Simulation summary

TiTaSi4 (F222), Zr substituting for Ti, 1 in 6 by DFT (r2SCAN) -> average DOS within approximately ±0.4 eV of the Fermi level 0.254 states/eV per atom
Ta5Al2C3 (R-3m), Ge substituting for Al, 16.7% Ge by DFT-PBE -> average DOS within approximately ±0.4 eV of the Fermi level 0.283 states/eV per atom
Pd2Se3S (P21), Te substituting for S, 1 in 4 by SCAN (remark: doubtful) -> average DOS within approximately ±0.4 eV of the Fermi level 0.271 states/eV per atom
ilmenite-type AgBiO3 by WC (remark: doubtful) -> average DOS within approximately ±0.4 eV of the Fermi level 0.241 states/eV per atom
MnP-type PdGe (Pnma), Al substituting for Ge, 1 in 16 by DFT-PBEsol -> average DOS within approximately ±0.4 eV of the Fermi level 0.272 states/eV per atom
HfTa2Nb2C5 (No. 8), neutral C vacancy (site 1 of 5), 30-atom cell by DFT (r2SCAN) -> average DOS within approximately ±0.4 eV of the Fermi level 0.316 states/eV per atom
CoNb3S6 (P6322) by RPBE -> average DOS within approximately ±0.4 eV of the Fermi level 0.474 states/eV per atom
TaNbN2 (No. 8), neutral Ta vacancy (3-fold site), 24-atom cell by DFT-PBEsol -> average DOS within approximately ±0.4 eV of the Fermi level 0.263 states/eV per atom
TiSnSe (No. 156), P substitutional on Se, 1 in 9 by DFT-PBEsol -> average DOS within approximately ±0.4 eV of the Fermi level 0.619 states/eV per atom
Cd6S4TeSe (No. 8) by DFT-PBEsol -> average DOS within approximately ±0.4 eV of the Fermi level 0.129 states/eV per atom
covellite CuS, neutral Cu vacancy (4-fold site), 36-atom cell by DFT (LDA) -> average DOS within approximately ±0.4 eV of the Fermi level 0.375 states/eV per atom
Zr2TiN3 (No. 71) by RPBE -> average DOS within approximately ±0.4 eV of the Fermi level 0.385 states/eV per atom
MgZn2As2P4 (No. 111) by DFT-PBEsol -> average DOS within approximately ±0.4 eV of the Fermi level 0.266 states/eV per atom
Li5Al4 (No. 12), Ge substitutional on Al (next to 3 Al and 11 Li), 1 in 32 by DFT-PBE -> average DOS within approximately ±0.4 eV of the Fermi level 0.161 states/eV per atom
NbMoC2 (No. 25), neutral Mo vacancy, 32-atom cell by DFT (r2SCAN) -> average DOS within approximately ±0.4 eV of the Fermi level 0.467 states/eV per atom
Cd2SSe (No. 166), neutral Se-on-S antisite defect, 28-atom cell by DFT (LDA) -> average DOS within approximately ±0.4 eV of the Fermi level 0.146 states/eV per atom
BaCaSi4 (C2221) by DFT-PBEsol -> average DOS within approximately ±0.4 eV of the Fermi level 0.234 states/eV per atom
NbMoAl10 (No. 148) by rVV10 -> average DOS within approximately ±0.4 eV of the Fermi level 0.234 states/eV per atom
hexagonal Mg2Ni by DFT-PBE -> average DOS within approximately ±0.4 eV of the Fermi level 0.517 states/eV per atom
Rh, neutral N interstitial, 27-atom cell by LAK -> average DOS within approximately ±0.4 eV of the Fermi level 1.287 states/eV per atom
Ta2W2Se5Te3 (No. 156), neutral H interstitial, 36-atom cell by optB88-vdW (remark: doubtful) -> average DOS within approximately ±0.4 eV of the Fermi level 0.358 states/eV per atom
Y2PtZn (No. 123) by DFT-PBEsol -> average DOS within approximately ±0.4 eV of the Fermi level 0.617 states/eV per atom
α-NiS (No. 194) by r2SCAN+rVV10 -> average DOS within approximately ±0.4 eV of the Fermi level 0.705 states/eV per atom
SnCdSeTe (No. 160), neutral Te vacancy, 28-atom cell by DFT (r2SCAN) -> average DOS within approximately ±0.4 eV of the Fermi level 0.138 states/eV per atom